{"compound": "Mo(110), with half a layer of O in threefold hollows (2×1)", "system": "S atom (bonded to H and C, and to Mo of the surface) of intact adsorbed BuSH, coverage 0.89 per nm²", "method": "RPBE ΔSCF on r2SCAN+rVV10 geometries", "remark": "not checked against measurements; at best metastable, as a reacted form is lower", "core-level S 2p3/2 binding-energy shift (relative to S bonded to H and C in gaseous BuSH, after adding the adsorbate-free surface's work function) [eV]": -0.44}
{"compound": "low-cristobalite SiO2 (101) facet terminated by single silanols at 4.9/nm²", "system": "S atom (bonded to O and Si of the surface) of adsorbed atomic S, surface coverage 0.61 nm⁻²", "method": "HSE06 ΔSCF on r2SCAN+rVV10 geometries", "remark": "not checked against measurements; at best metastable, as a reacted form is lower; a bond of the surface opens", "ΔBE(S 2p3/2) vs. gas-phase H2S (reference S bonded to 2 H) [eV]": -0.54}
{"compound": "bare CoSi2(111), ending in a Si-Co-Si trilayer", "system": "S atom (bonded to 2 C, and to Co of the surface) of intact adsorbed thiophene, coverage 0.91 per nm²", "method": "PBEsol ΔSCF on r2SCAN+rVV10 geometries", "remark": "not checked against measurements", "core-level S 2p3/2 binding-energy shift (relative to S bonded to 2 C in gaseous thiophene, after adding the adsorbate-free surface's work function) [eV]": -1.13}
{"compound": "bare Rh(111)", "system": "S atom (bonded to 3 Rh of the surface) of adsorbed atomic S, coverage 1.01 per nm²", "method": "RPBE ΔSCF on r2SCAN+rVV10 geometries", "remark": "not checked against measurements", "ΔBE(S 2p3/2) vs. S bonded to 2 H in gas-phase H2S, after adding the work function Φ of the adsorbate-free surface [eV]": -3.56}
{"compound": "Ir(111), with a quarter layer of O in fcc hollows (2×2)", "system": "S atom (bonded to 3 Ir of the surface) of adsorbed atomic S, coverage 0.98 per nm²", "method": "PBEsol ΔSCF on r2SCAN+rVV10 geometries", "remark": "not checked against measurements", "ΔBE(S 2p3/2) vs. S bonded to 2 H in gas-phase H2S, after adding the work function Φ of the adsorbate-free surface [eV]": -2.31}
{"compound": "bare Si(100), with buckled dimers (p(2×2))", "system": "S atom (in F3S; bonded to 3 F, and to Si of the surface) of reacted SF6 (split into F3S (on Si) and 3 × F (on Si)), coverage 0.85 per nm²", "method": "HSE06 ΔSCF on r2SCAN+rVV10 geometries", "remark": "not checked against measurements; other products may be lower; less sure, as electrons probably drifted into a level that the hole pulls down", "ΔBE(S 2p3/2) vs. gas-phase SF6 (reference S bonded to 6 F) [eV]": -8.62}
{"compound": "hydroxylated m-HfO2(-111) slab with 2.3 singly coordinated and 2.3 bridge-bonded OH groups per nm² of surface", "system": "S atom (in CH3O3S; bonded to 3 O and C) of the adsorbed product of the step OH* + MeSO3H → O3SMe* + H2O, surface coverage 0.76 nm⁻²", "method": "HSE06 ΔSCF on r2SCAN+rVV10 geometries", "remark": "not checked against measurements; the product may have lower forms", "ΔEB(S 2p3/2) relative to gas-phase MeSO3H (S bound to 3 O and C) [eV]": -1.00}
{"compound": "amorphous Al2O3 surface at a coverage of 7.2 OH per nm²", "system": "S atom (bonded to H and C, and to Al of the surface) of intact adsorbed EtSH, surface coverage 0.90 nm⁻²", "method": "HSE06 ΔSCF on r2SCAN+rVV10 geometries", "remark": "not checked against measurements; one small patch, and a learned potential made the glass; the surface is metastable, as it has a lower form", "S 2p3/2 core-level shift relative to S bonded to H and C in gas-phase ethanethiol [eV]": 0.28}
{"compound": "clean Ru(0001)", "system": "S atom (in C4H4S; bonded to C, and to 2 Ru of the surface) of reacted thiophene (rearranged), surface coverage 0.99 nm⁻²", "method": "RPBE ΔSCF on r2SCAN+rVV10 geometries", "remark": "not checked against measurements; other products may be lower", "core-level S 2p3/2 binding-energy shift (relative to S bonded to 2 C in gaseous thiophene, after adding the adsorbate-free surface's work function) [eV]": -2.49}